First-principles data

antifluorite Na2Po was studied in hybrid DFT (HSE06), where its calculated lowest direct bandgap equals 1.99 eV.
Tm3Mg5Pd8 (space group Pm-3m) was studied in DFT (r2SCAN), where its V/N equals 17.6 Å^3/atom.
Within DFT (r2SCAN), monoclinic YPS (space group No. 11) is found to have a shear modulus μ of 56 GPa and an E of 138 GPa.
Within DFT (r2SCAN), orthorhombic ScFeSi (space group No. 62) is found to have a calculated bandgap of 0.00 eV.
Within hybrid DFT (HSE06), monoclinic Na3LuI6 (space group No. 5) is found to have a calculated bandgap of 4.54 eV.
CaBe(CO3)2 (space group P-4) was studied in DFT (r2SCAN), where its calculated bandgap equals 6.08 eV.
Within DFT (PBE), tetragonal NaBa2BrF4 (space group No. 123) is found to have an E_f of -3.18 eV per atom.
monoclinic Pb2MnNbO6 (space group No. 14) was studied in r2SCAN+rVV10, where its maximum magnetic moment on an individual atom equals 3.21 μ_B, its saturation magnetic polarisation Js equals 0.00 T and its energy change from FM to the most stable non-FM ordering equals -12 meV per magnetic atom.
Within DFT (r2SCAN), tetragonal La2TaN2 (space group No. 129) is found to have a calculated bandgap of 0.00 eV.
tetragonal Mn2Ni4AlSb (space group No. 123) was studied in DFT (r2SCAN), where its mass density equals 8.00 g/cm³, its energy relative to competing phases equals 73 meV/atom, its atomisation energy per atom equals 4.24 eV per atom and its density of states at the Fermi energy equals 0.55 per eV per atom.
Within r2SCAN+rVV10, K2CuBr2Cl2 (space group Cmmm) is found to have a V/N of 30.0 Å^3/atom.
Within r2SCAN+rVV10, tetragonal CaRu2As2 (space group No. 139) is found to have an E_f of -0.73 eV per atom.